DFT results

BaAu2S2 (barium gold sulfide) (space group I4_1/amd), light: 405, lifetime: 1, gap: HSE06, bands: semilocal; a photovoltaic cell's simulation (drift-diffusion, with HSE06's gap and AMSET on r2SCAN's bands); power conversion efficiency under 405 nm laser illumination: 51.8 %; Voc (405 nm laser): 2.00 V; short-circuit current per unit incident power under 405 nm laser illumination: 296 mA/W; FF under 405 nm laser irradiation: 88 %
TlPb2BiO4 (space group Cmm2); a photovoltaic cell's simulation (drift-diffusion, with HSE06's gap and AMSET on r2SCAN's bands); power conversion efficiency under 405 nm laser illumination: 27.1 %; FF under 405 nm laser irradiation: 73 %; short-circuit current per unit incident power under 405 nm laser illumination: 302 mA/W; Voc (405 nm laser): 1.23 V
SbI2Cl (space group P-1), light: 405, lifetime: 1, gap: HSE06, bands: semilocal; a photovoltaic cell's simulation (drift-diffusion, with HSE06's gap and AMSET on r2SCAN's bands); power conversion efficiency under 405 nm laser illumination: 61.8 %; Voc (405 nm laser): 2.14 V; short-circuit current per unit incident power under 405 nm laser illumination: 323 mA/W; FF under 405 nm laser irradiation: 89 %
Al2SbAs (space group P-4m2); a photovoltaic cell's simulation (drift-diffusion, with HSE06's gap and AMSET on r2SCAN's bands); power conversion efficiency under 405 nm laser illumination: 21.6 %; FF under 405 nm laser irradiation: 81 %; short-circuit current per unit incident power under 405 nm laser illumination: 316 mA/W; Voc (405 nm laser): 0.84 V